Computed values

[LAK] Ti5Mo3 [P4/mmm], -0.75% uniaxial strain along [001]: density of states N(E) averaged over approximately EF ± 0.2 eV = 1.475 states/eV per atom